Compound & Symmetry & Method & Computed E$_{gap}$ [eV] \\
\hline
tetragonal VHfS$_4$ & I$\bar{4}$ & PBEsol+DMFT & 0.0 \\